First-principles data

| Compound | Symmetry | Functional | Result |
|---|---|---|---|
| ThCaSrTe4 | P2/m | HSE06 | calculated least direct gap 2.07 eV |
| SrCa2LaMnFeNb2O12 | Cc | r2SCANh | calculated least direct gap 1.59 eV; density 5.28 g/cm³; energy above competing phases 40 meV/atom |
| Bi2S5 | P1 | r2SCAN+rVV10 | calculated least direct gap 1.64 eV |
| CsTiS2 | I-4m2 | HSE06 | calculated least direct gap 1.87 eV; density 3.56 g/cm³; energy above competing phases 145 meV/atom |
| Si4C3NF | Pnma | HSE06 | calculated least direct gap 2.71 eV |
| Bi4TeS5 | R3m | r2SCAN+rVV10 | calculated least direct gap 0.52 eV |
| Ni6O5F2 | R-3m | HSE06+D3 | calculated least direct gap 4.89 eV; density 6.30 g/cm³; energy above competing phases 37 meV/atom |
| Mn3Cu2Te4 | I-42m | r2SCANh | calculated least direct gap 1.97 eV; calculated band gap with spin-orbit coupling 1.85 eV; density 5.57 g/cm³; energy above competing phases 38 meV/atom |